monoclinic BaMn2Ru4O11 (space group Cc) by r2SCAN+U → mass per unit volume 6.55 g/cm^3, E_compound − E_competing phases 27 meV per atom
tetragonal Al2AsP (space group P-4m2) by r2SCAN meta-GGA → mass per unit volume 3.06 g/cm^3, E_compound − E_competing phases 7 meV per atom, atomization energy per atom 4.04 eV/atom
Cs2TeOF4 (space group Cmcm) by r2SCAN+rVV10 → mass per unit volume 4.81 g/cm^3, E_compound − E_competing phases -40 meV per atom, atomization energy per atom 3.82 eV/atom
orthorhombic MgFeCrO4 (space group Imma) by r2SCAN+U → mass per unit volume 4.39 g/cm^3, E_compound − E_competing phases 21 meV per atom